Calculated properties

A free-standing 1.3 nm diameter [100] nanowire of Al3Sc (space group Pm-3m) (32 atoms per repeat, as Al24Sc8, 300 K, current along the wire) was studied in r2SCAN (remark: not checked against measurements), where its ballistic Landauer conductance equals 5.80 G₀, its ballistic electrical conductance divided by cross-section area equals 0.336 ×10¹⁵ S/m², its specific ballistic conductance (G/A) divided by its bulk value equals 0.579 and its conductivity ratio σ/σ$_{bulk}$ assuming equal, constant relaxation times equals 0.282.
A Zn atom (neighbours O at 1.88, 1.90 and 1.90 Å; nearest metal Zn at 2.83 Å; 2.55 Å from the defect) at an O vacancy (charge +2; the missing O was bonded to 3 In and 1 Zn; nearest metals In at 2.3 Å, Zn at 2.5 Å, In at 2.7 Å, In at 3.2 Å and In at 3.3 Å) in non-crystalline In-Zn oxide of metal composition In:Zn = 1:2 was studied in r2SCAN (remark: not checked against measurements; a learned potential made the glass; without the cell's charged background, about 0.2 eV higher per unit of positive charge; with the core hole its sign may differ), where its initial-state Zn 1s core-level binding energy shift relative to the Zn average in the defect-free film equals 0.74 eV and its initial-state contribution to the Zn 1s binding energy shift, referenced to the same atom with no defect present equals 1.03 eV.